Computed values

rev-vdW-DF2 gives Ca2AgAu in Amm2 a cell volume per atom of 25.8 Å³/atom.